DFT results

crystal; system; functional; remark; isotropic hyperfine interaction with the oxygen-17 nucleus [MHz]; ¹⁷O dipolar hyperfine coupling T (A∥ = a_iso + 2T) [MHz]; ¹⁷O NQCC [MHz]; spin-up minus spin-down electron count in the atom's Voronoi cell [electrons]
baddeleyite-type hafnium dioxide; W substituting for Hf neighboring a vacant O site, charge -2, spin 1, on the O site with 3 Hf at a mean 2.08 Å, about C1 symmetry, nucleus: O with 3 Hf at 2.05 to 2.12 Å, 3.31 Å from the atom with the most spin; PBEsol on HSE06 geometries; the ground state is unsure; -3.31; -1.62; -0.41; 0.034